Calculated properties

Within RPBE//r²SCAN+rVV10, gaseous InF(OCH3)2 (remark: only r2SCAN+rVV10 has a lab check's verdict) is found to have a dimerisation energy (per dimer, negative if bound) of -1.54 eV.
Within r²SCAN, layered hexagonal (held flat) AlN with Sc on 41.7% of the cation sites (stress-free, one quasi-random Al28Sc20N48 cell) is found to have a lattice constant a of 3.470 Å and a lattice constant c of 4.316 Å.
The etch step *AlH2 + *H → AlH3(g) (the Al is an adatom, and takes H from the terrace) on Al(111) + 3.6 H nm⁻² (terrace) (simulation cell with a 1.10 nm² cross-section parallel to the surface) was studied in RPBE//r²SCAN+rVV10 (remark: not checked against measurements), where its reaction energy (to the separated products) equals 0.18 eV, its reaction energy (to the adsorbed products, before desorption) equals -0.48 eV, its desorption energy of the gaseous product equals 0.67 eV, its reaction energy (to the adsorbed product in its lowest form found) equals -0.54 eV and its desorption energy of the gaseous product (from its lowest adsorbed form found) equals 0.72 eV.
Within ωB97M-V//ωB97X-D3(BJ), gaseous SnH2I2 (name: dihydridodiiodotin) is found to have a I 5p share of the orbital emptied by vertical ionization of 99 % and a root-mean-square radius of the orbital emptied by vertical ionization of 2.6 Å.
Within RPBE//r²SCAN+rVV10, the reaction Cl* + H* → HCl(g) (recombinative desorption) with one atom from each of two neighbouring top atoms that aren't dimerised (GeH-Cl and GeH-H) on Si(001)-(2×1) with all other surface sites capped by H (cell cross-section 2.36 nm² parallel to the surface) (remark: r2SCAN+rVV10 missed its lab check on barriers; a higher saddle may lie on the way; a lower path may exist; the surface rearranged as it relaxed) is found to have an activation barrier of 1.59 eV and a reverse barrier (from the adsorbed products) of 1.53 eV.
the gas-phase dissociative ionization e⁻ + AlH2(NH2) → AlH2 + NH2⁺ + 2 e⁻ was studied in CCSD(T)//ωB97X-D3(BJ) (remark: not checked against measurements), where its thermochemical threshold energy at 0 K equals 15.80 eV.
A F dopant on an O site (FO) in hexagonal lanthanum oxide (charge 0, spin 1/2, on the O site with 6 La at a mean 2.73 Å, about C3v symmetry, nucleus: O with 4 La at 2.33 to 2.46 Å, 2.46 Å from the atom with the most spin, mean of 3 alike) was studied in r²SCAN on HSE06 geometries (remark: this charge is never the stable one; the defect's images may have set the spin's place; the sign means little, as η is near 1), where its quadrupole coupling eQVzz/h of ¹⁷O equals 0.95 MHz.
An O atom (bonded to 1 In and 2 Ga; 2.96 Å from the defect) at an O vacancy (charge 0; the missing O was bonded to 1 In, 1 Ga and 1 Zn; nearest metals Ga at 1.6 Å, Zn at 1.6 Å, In at 2.0 Å, In at 3.5 Å and Ga at 3.6 Å) in amorphous phase of In-Ga-Zn-O with 2:1:2 cation stoichiometry was studied in r²SCAN (remark: not checked against measurements; a learned potential made the glass; with the core hole its sign may differ), where its initial-state O 1s binding-energy shift (relative to its element's mean in the defect-free film) equals 0.12 eV and its initial-state O 1s binding-energy shift (relative to the same atom without the defect) equals -0.03 eV.
substitutional Ru on the Sc site at the Σ5 (310)[001] symmetric tilt grain boundary in L1₂-ordered Al3Sc (one Sc atom replaced by solute per 1.06 nm² of GB, 0.5 Å from the boundary plane) was studied in r²SCAN (remark: not checked against measurements; the solute relaxes over 1 Å off that site), where its segregation energy from a substitutional site in bulk Al3Sc (negative if bound) equals -1.08 eV.
Within HSE06+rVV10 on r²SCAN+rVV10 geometries, one Mg atom on defect-free freestanding single-layer 1H-MoSe2 (remark: the same calculation in r2SCAN+rVV10 missed its lab check) is found to have a binding energy (at its deepest site, against the free atom, positive if bound) of 0.39 eV.
the aqueous cleavage of the Si-N bond of Si(OH)2-NH in the ring Si(OH)2NH(SiH2NH)2 (a cluster model of silicon nitride) by HF with H3O⁺ (3 further explicit waters, etchant at 1 mol/L, its parts already together, associative path) was studied in r²SCAN-D4/SMD//B3LYP-D4 (remark: this method missed its lab check; no saddle was found, so a constrained structure stands in for it), where its Gibbs energy of the third transition state relative to the separated reactants (Si-N breaks, 25 °C) equals -20.2 kJ/mol.
Within one-shot HSE06 on r²SCAN+rVV10 orbitals and geometries, an isolated slab with 8 metal-atom layers built from bulk P21/c ZrO2 in the (011) orientation (biaxial strain ε = +3%, bare surfaces) (remark: not checked against measurements) is found to have a surface energy (mean of both faces, relative to the equally strained crystal) of 1.3 J/m2, an energy relative to the bulk monoclinic (P21/c) phase without strain of 477.2 meV per cation and an energy of the equally strained crystal that it was cut from relative to the bulk monoclinic (P21/c) phase without strain of 53.7 meV per cation.
Within transition-state theory on rev-vdW-DF2//r²SCAN+rVV10, the reaction [C2H3O2]* + Mo(cht)(CO)3 → [C2H3O2]Mo(cht)(CO)2* + CO (Mo(cht)(CO)3 = tricarbonyl(cycloheptatriene)molybdenum) at a full inhibitor layer of acetic acid (bound by AcOH + OH* → C2H3O2* + H2O; 3.4 per nm²), less one molecule per cell, on amorphous SiO2 surface with an OH density of 4.1 nm⁻² (1.45 nm² supercell, gas pressure 10 Pa) (remark: not checked against measurements; an unconfirmed saddle; one patch of a glass that a learned potential made; the slab has a lower form; with estimated vibrations) is found to have a Arrhenius activation energy of the reaction from the adsorbed state (250 °C) of 1.62 eV, a log10 of the rate constant of the reaction from the adsorbed state in s⁻¹ (250 °C) of -2.5, a log10 of the reverse rate constant in s⁻¹ (250 °C) of 9.9 and a log10 of the reaction probability per collision (250 °C) of -14.9.
Within optB88-vdW//rev-vdW-DF2, the reaction CN* → C* + N* on Si-terminated IrSi(011) (axes b < a < c) (remark: not checked against measurements) is found to have a reaction energy (each species adsorbed separately) of 2.19 eV.
the reaction Ti(CH3)Cp2* → TiCp2* + CH3* on Al-terminated Al3Ti(110) was studied in harmonic transition-state theory on RPBE//rev-vdW-DF2 (remark: a bond is so stretched that an adsorbate may be little more than its pieces; only an estimate, as no saddle converged), where its log10 of the backward rate constant in s⁻¹ (300 °C, per site at unit coverages) equals 11.3.
Within HSE06, the O-site F dopant in amorphous InGaZnO (In/Ga/Zn = 4/1/1) (O site, original bond lengths 1.82 Å (Ga), 2.11 Å (In), 2.17 Å (In)) (remark: a learned potential made the glass; not checked against measurements; one site in one model) is found to have a reaction energy of filling the O vacancy (negative if favourable) (from ½F2, charge 0 when empty and +1 when filled, Fermi level at the conduction band minimum) of -4.81 eV and a reaction energy of filling the O vacancy (negative if favourable) (from ½F2, charge +2 when empty and +1 when filled, Fermi level at the conduction band minimum) of -3.97 eV.
Within harmonic transition-state theory on RPBE//rev-vdW-DF2, splitting of chemisorbed CH3C(CH)O into adsorbed CH2C(CH)O and a hydrogen adatom on Si-terminated NiSi2(111) is found to have a log10 of the forward rate constant in s⁻¹ (200 °C) of -0.7, a log10 of the forward rate constant in s⁻¹ (300 °C) of 1.5, a log10 of the forward rate constant in s⁻¹ (400 °C) of 3.1 and a log10 of the backward rate constant in s⁻¹ (300 °C, per site at unit coverages) of 10.0.
substitutional defect Bi_Se in an unsupported InSe sheet one monolayer thick was studied in rev-vdW-DF2 (remark: such values missed their lab check), where its transition level above valence band (+1/0) equals 0.01 eV, its transition level below conduction band (+1/0) equals 1.46 eV, its transition level relative to the vacuum level (+1/0) equals -6.15 eV, its transition level above valence band (0/-1) equals 0.66 eV, its transition level below conduction band (0/-1) equals 0.80 eV and its transition level relative to the vacuum level (0/-1) equals -5.50 eV.
Within LAK ΔSCF on r²SCAN geometries, a Ga atom (neighbours O at 1.85, 1.89, 1.91 and 2.03 Å; H at 1.69 Å; nearest metal In at 2.95 Å; 1.69 Å from the defect) at an O vacancy holding one H (charge -1; as H on metal; the missing O was bonded to 3 In and 1 Ga; nearest metals Ga at 2.0 Å, In at 2.2 Å, In at 2.3 Å, In at 2.7 Å and In at 3.0 Å) in underdense amorphous InGaZnO4 of density 5.53 g/cm³ (remark: not checked against measurements; a learned potential made the glass; metals trap two of the electrons, and in HSE06 such forms are almost never as stable as charge +1; without the cell's charged background, about 0.2 eV higher per unit of positive charge) is found to have a core-level Ga 2p binding-energy shift (relative to its element's mean in the defect-free film) of -0.28 eV.
Within r²SCAN, the R3m phase of InGaZnO4 with lutetium impurities occupying 6.25% of the zinc lattice sites (7.7×10²⁰ per cm³) (crystal with separate Ga and Zn layers, neutral dopants in a periodic supercell, undoped r2SCAN lattice parameters, without SOC) (remark: the same calculation in HSE06 missed its lab check) is found to have a calculated change in the band gap (undoped host with as many electrons in jellium) of -0.001 eV, a rise of the absorption edge (undoped host with as many electrons in jellium) of 1.007 eV, an optical effective mass (undoped host with as many electrons in jellium) of 0.390 m_e and a unscreened plasma energy (undoped host with as many electrons in jellium) of 1.65 eV.
ZnMe2 adsorbed on bare CoSi2(111), ending in a Si-Co-Si trilayer (coverage 0.91 per nm², reacted: split into ZnCH3 (on Co) and CH3 (on Si), 1 Zn-C bond opened) was studied in rev-vdW-DF2 (remark: not checked against measurements; other products may be lower), where its reactive adsorption energy from the gas (negative if exothermic) equals -2.07 eV.
the gas-phase dissociative electron attachment e⁻ + GeH3(SiH3) → GeH2(SiH3)⁻ + H was studied in CCSD(T)//ωB97X-D3(BJ) (remark: not checked against measurements), where its thermochemical threshold energy at 0 K equals 1.50 eV.
I adatom on a freestanding h-BN monolayer was studied in rev-vdW-DF2 (remark: the conduction band edge is a weakly bound state; such values missed their lab check), where its transition level below conduction band (+1/0) equals 5.25 eV and its transition level below conduction band (0/-1) equals 2.29 eV.
Within transition-state theory on HSE06-D3(BJ)//r²SCAN+rVV10, tricarbonyl(trimethylenemethane)ruthenium adsorbed on a full inhibitor layer of acetylacetone (enol) (bound by Hacac + OH* → C5H7O2* + H2O; 3.3 per nm²), less one molecule per cell, on amorphous HfO2 surface with an OH density of 6.7 nm⁻² (1.19 nm² supercell, gas pressure 10 Pa) (remark: not checked against measurements; one patch of a glass that a learned potential made; with estimated vibrations) is found to have a log10 of the equilibrium fractional coverage by the intact molecule, ignoring reactions (250 °C) of -9.1.